Compound  Space group  System  Method  Remark  Surface energy [J/m2]
strontium antimonide (Sr2Sb)  I4/mmm, no. 139  (100)-oriented surface, 4.9 Å thick film  r²SCAN  -  0.40
rubidium yttrium scandium sulfide (Rb2YScS4)  P-3m1, no. 164  (11-20)-oriented surface, 7.8 Å thick film  HSE06  -  0.50
LiCrSe2  R-3m  (11-20) surface, 14.6 Å film  PBEsol+U  doubtful: it includes the strain energy of another functional's geometry  0.86
cesium palladium chloride (CsPdCl3)  Ibam, no. 72  (110)-oriented surface, 8.3 Å thick film  WC  doubtful: it includes the strain energy of another functional's geometry  0.13